{"formula": "O-substituted SiGe (F-43m, 3.12% O occupancy on the Ge site, 7.3×10²⁰ cm⁻³)", "case": "ordered alloy, periodic array of neutral dopants, at the undoped r2SCAN lattice, site symmetry mm2, no spin-orbit coupling", "xc": "HSE06 on r2SCAN geometries", "remark": "not checked against measurements", "impurity potential seen by electrons 0.04 eV from E_C at a crystal momentum transfer of 0.57 Å⁻¹ (rms matrix element × V_cell) [eV Å³]": 12}
{"formula": "diamond cubic Si", "case": "substitutional Pt paired with substitutional C (Pt_Si–C_Si), M_tot = 0 μ_B at q = 0, M_tot = 1 μ_B at q = -1", "xc": "r2SCAN + one-dimensional multiphonon theory with HSE06 coupling", "remark": "such values missed their lab check badly, and real capture can be far faster", "direct non-radiative multiphonon capture cross-section for electrons at 300 K, defect initially in charge state 0 [cm²]": 8.4e-16}
{"formula": "individual Si atom on the (110) surface of Rh", "xc": "transition-state theory on PBEsol", "remark": "the same calculation in r2SCAN+rVV10 missed its lab check on barriers", "k_hop per path along the easiest direction (T = 25 °C) [s⁻¹]": 8.7e+07, "k_hop per path along the easiest direction (T = 100 °C) [s⁻¹]": 7.1e+08, "k_hop per path along the easiest direction (T = 250 °C) [s⁻¹]": 7.9e+09, "k_hop per path along the easiest direction (T = 400 °C) [s⁻¹]": 3e+10}
{"formula": "Si0.5Ge0.5(100) (2×1) reconstruction with one Cl on each atom of the dimers", "case": "etch step (*Ge)2(*GeCl)SiCl + Cl(g) → (*Ge)(*GeCl)SiCl2 + *Ge• (Cl• breaking the Si-Ge back bond, from the Si side), initial bond lengths at one Si site: Si–Cl 2.04 Å, Si–Ge 2.38, 2.39, 2.46 Å, cell area 1.22 nm²", "xc": "HSE06-D3(BJ)//r2SCAN+rVV10 with a ωB97M-V cluster correction", "remark": "not checked against measurements; one random arrangement of the alloy; without the halogen atom's spin-orbit coupling", "initial-state adsorption energy E_ads (negative values indicate binding) [eV]": -0.20}
{"formula": "aqueous reaction H2O2 + Si(OH)3(Ge(SiH3)3) → H2O + Si(OH)3(OGe(SiH3)3)", "case": "purely implicit solvation in pure water, undissociated molecules at 1 M", "xc": "r2SCAN-D4/SMD//B3LYP-D4", "remark": "checked against only a few measurements", "Gibbs free energy of reaction at 25 °C [kJ mol⁻¹]": -432.4}
{"formula": "gas-phase dissociation Ti(CH2Ph)Cl3⁻ → TiCl3 + CH2Ph⁻", "xc": "ωB97M-V//ωB97X-D3(BJ)", "remark": "not checked against measurements", "fragmentation energy at 0 K [eV]": 3.44}
{"formula": "O vacancy near the Si4O5N2-on-Si(001) interface after N addition to the defect", "case": "z = 0.3 Å into amorphous Si4O5N2, with z = 0 at interface 1", "xc": "HSE06", "remark": "one site in one model; shallow levels aren't counted", "charge state of lowest formation energy with E_F at the silicon valence band edge [e]": 1, "q at E_F = E_CBM of Si [e]": -1}
{"formula": "dissociation of SiHN(C(CH3)(NCH3))(CH3)* into Me-amd* and SiH* on Co/Si-terminated CoSi2(110)", "case": "Me-amd: N,N'-dimethylacetamidinate", "xc": "r2SCAN+rVV10//rev-vdW-DF2", "remark": "the same calculation in rev-vdW-DF2 missed its lab check; the barrier may be too low, as DFT didn't follow the whole path; an earlier saddle may be higher", "activation energy (E_a) relative to the adsorbed reactant state [eV]": 0.29}
{"formula": "amorphous In-Ga-Zn oxide (In:Ga:Zn = 2:3:1)", "case": "O atom (bonded to 3 In and 1 Ga; 2.74 Å from the defect) at an O vacancy (charge 0; the missing O was bonded to 2 In and 2 Ga; nearest metals Ga at 1.7 Å, In at 1.9 Å, Ga at 2.6 Å, In at 2.7 Å and Ga at 3.6 Å)", "xc": "r2SCAN", "remark": "not checked against measurements; a learned potential made the glass; with the core hole its sign may differ", "O 1s BE shift (initial state only) vs. mean O BE of the defect-free film [eV]": 0.15, "defect-induced initial-state shift in the O 1s binding energy of the same atom [eV]": 0.19}
{"formula": "tantalum substituted for aluminum at the (112)[1-10] symmetrical tilt grain boundary in theta-CuAl2", "case": "areal solute density 1/0.83 nm⁻²", "xc": "PBEsol", "remark": "not checked against measurements; the fracture surfaces are metastable", "Rice-Wang change in cleavage work per impurity atom (negative when embrittling), impurity left in place on cleavage [eV]": 2.01}
{"formula": "wurtzite GaN", "case": "vacant Ga site paired with Ga-site Fe (Va_Ga–Fe_Ga), M_tot = 2 μ_B at q = 0, M_tot = 3 μ_B at q = -1", "xc": "r2SCAN", "remark": "the spin is unsure; may be a broken-symmetry spin state; such values missed their lab check", "spectral width of the emission at T = 0 K (e⁻ capture, initial q = 0) [eV]": 0.31, "free-to-bound emission linewidth at 0 K (hole capture in charge state -1) [eV]": 0.33}
{"formula": "4H-SiC", "case": "C-site Cl paired with Si-site As (Cl_C–As_Si), at the h site of Si and the k site of C, spin moment 1 μB in charge state +3 and 0 μB in charge state +2", "xc": "r2SCAN", "remark": "the pair isn't bound at some charges; other motions may carry the capture; such barriers missed their lab check, and real ones can be far lower", "Marcus-theory energy barrier to electron capture, initial charge +3 [eV]": 1.26}